Calculated properties

CrOBr (chromium oxide bromide), 2D form; PBE; E_vac − E_VBM 5.33 eV
tetragonal Ca3CdO4 (space group P4/mmm, #123), (110) surface plane, 9.5 Å film; PBE; E_vac − E_VBM 3.78 eV